Q: What does DFT (r2SCAN) give for Cs2Ir5O10 (P-1)?
A: The crystallographic density D_x is 7.88 g/cm^3, the ΔE vs. competing phases is 55 meV/atom, the E_coh per atom is 4.83 eV per atom and the DOS at E_F is 0.63 per eV per atom.

Q: What does DFT (r2SCAN) give for BeB12H12 (P42/m)?
A: The crystallographic density D_x is 1.25 g/cm^3, the ΔE vs. competing phases is 37 meV/atom and the E_coh per atom is 4.42 eV per atom.

Task: estimate the DFT (r2SCAN) result for PdBi3 (R-3m).
Answer: crystallographic density D_x 10.19 g/cm^3, ΔE vs. competing phases 50 meV/atom, E_coh per atom 2.85 eV per atom and DOS at E_F 0.41 per eV per atom

Q: What does DFT (r2SCAN) give for TaCo2Zn (Fm-3m)?
A: The crystallographic density D_x is 11.76 g/cm^3, the ΔE vs. competing phases is -84 meV/atom, the E_coh per atom is 4.94 eV per atom and the DOS at E_F is 0.27 per eV per atom.

Q: What does DFT (r2SCAN) give for Sr2Ru2O7 (Cmc21)?
A: The crystallographic density D_x is 5.74 g/cm^3, the ΔE vs. competing phases is 28 meV/atom and the E_coh per atom is 5.22 eV per atom.

Q: What does DFT (r2SCAN) give for ZnGeO3 (zinc metagermanate) (P-31c)?
A: The crystallographic density D_x is 6.19 g/cm^3 and the E_coh per atom is 4.51 eV per atom.

Q: What does DFT (r2SCAN) give for ThHfO4 (C2/c)?
A: The crystallographic density D_x is 9.68 g/cm^3, the ΔE vs. competing phases is 52 meV/atom and the E_coh per atom is 7.89 eV per atom.

As measured, PbTiO3 (P4mm) has a density of 7.9 g/cm³ (single crystal).
Q: What does DFT (r2SCAN) give for PbTiO3 (lead(II) titanate) (R-3)?
A: The crystallographic density D_x is 6.15 g/cm^3 and the E_coh per atom is 5.73 eV per atom.

Q: What does DFT (r2SCAN) give for Zr2Cu2Ga3 (Cmcm)?
A: The crystallographic density D_x is 7.54 g/cm^3, the ΔE vs. competing phases is 9 meV/atom, the E_coh per atom is 4.46 eV per atom and the DOS at E_F is 0.25 per eV per atom.

Q: What does r²SCAN+rVV10 give for Ba2YCu2Si2 (R-3m)?
A: The crystallographic density D_x is 4.66 g/cm^3, the ΔE vs. competing phases is 28 meV/atom, the E_coh per atom is 4.30 eV per atom and the DOS at E_F is 0.32 per eV per atom.

Task: estimate the DFT (r2SCAN) result for BaCaSiO4 (P3).
Answer: crystallographic density D_x 4.39 g/cm^3, ΔE vs. competing phases 24 meV/atom and E_coh per atom 6.16 eV per atom

Task: estimate the r²SCAN+rVV10 result for InAl2Sb3 (Cmc21).
Answer: crystallographic density D_x 4.80 g/cm^3, ΔE vs. competing phases 7 meV/atom and E_coh per atom 3.31 eV per atom

Task: estimate the DFT (r2SCAN) result for Mg3Ni2Al (Fd-3m).
Answer: crystallographic density D_x 3.87 g/cm^3, ΔE vs. competing phases -32 meV/atom, E_coh per atom 3.32 eV per atom and DOS at E_F 0.43 per eV per atom

Task: estimate the DFT (r2SCAN) result for ordered Ge0.5Si0.5Se2 (I-4).
Answer: crystallographic density D_x 2.13 g/cm^3, ΔE vs. competing phases 26 meV/atom and E_coh per atom 3.50 eV per atom

Task: estimate the r²SCAN+U result for RbNiO2 (C2/m).
Answer: crystallographic density D_x 3.77 g/cm^3 and ΔE vs. competing phases 2 meV/atom

Task: estimate the DFT (r2SCAN) result for MgTi4C2N3 (R-3m).
Answer: crystallographic density D_x 4.75 g/cm^3, ΔE vs. competing phases 23 meV/atom, E_coh per atom 6.42 eV per atom and DOS at E_F 0.19 per eV per atom